Computed values

r²SCAN run on underdense amorphous InGaZnO₄ of density 4.75 g/cm³, O atom (bonded to 2 In and 1 Zn; 3.41 Å from the defect) at interstitial H (charge -1; as H on metal; nearest metals In at 1.8 Å, Ga at 2.7 Å, Zn at 2.8 Å, Ga at 3.1 Å and In at 3.3 Å) (remark: not checked against measurements; a learned potential made the glass; usually not the lowest form at this charge; without the cell's charged background, about 0.2 eV higher per unit of positive charge; with the core hole its sign may differ) finished: O 1s binding energy shift in the initial-state approximation, relative to the O mean in the pristine film = 0.26 eV, change in the atom's initial-state O 1s binding energy on introducing the defect = -0.01 eV